{"compound": "calcite-type chromium(III) borate", "system": "(01-18) facet, top layer O, then CrBO", "method": "r2SCAN+U", "change in distance of the outermost O atoms from the slab midplane on relaxation [Å]": 0.03}
{"compound": "Sc2Nb3Ge4", "space_group": "Pnma", "system": "(100) surface, ending in 2 Sc over Ge", "method": "DFT (r2SCAN)", "change in distance of the outermost Sc atoms from the slab midplane on relaxation [Å]": -0.25}
{"compound": "Ag2Nb4O11", "space_group": "R-3c, No. 167", "system": "(01-12) facet, top layer 0.5 O (out of AgO), then a half layer of NbO, AgO0.5 (out of AgO) and O", "method": "DFT (r2SCAN)", "change in distance of the outermost O atoms from the slab midplane on relaxation [Å]": 0.59}
{"compound": "EuC2", "space_group": "I4/mmm", "system": "(101) surface, ending in half a plane of Eu over C", "method": "DFT (r2SCAN)", "change in distance of the outermost Eu atoms from the slab midplane on relaxation [Å]": 0.10}
{"compound": "lutetium trihydride", "space_group": "P-3c1, No. 165", "system": "(0001) facet, top layer 3 H, then H", "method": "DFT (r2SCAN)", "change in distance of the outermost H atoms from the slab midplane on relaxation [Å]": 0.03}
{"compound": "Ca2Sb2S5", "space_group": "P2_1/c, No. 14", "system": "(100) facet, top layer S, then Ca", "method": "r2SCAN+rVV10", "change in distance of the outermost S atoms from the slab midplane on relaxation [Å]": -0.05}
{"compound": "AgNi(CO3)2", "space_group": "C2/c", "system": "(22-1) surface, ending in O over O and 2 O", "method": "r2SCAN+U", "change in distance of the outermost O atoms from the slab midplane on relaxation [Å]": -0.19}
{"compound": "nickel(II) sulfate", "space_group": "Cmcm, No. 63", "system": "(112) facet, top layer O, then O and O", "method": "r2SCAN+U", "change in distance of the outermost O atoms from the slab midplane on relaxation [Å]": 0.79}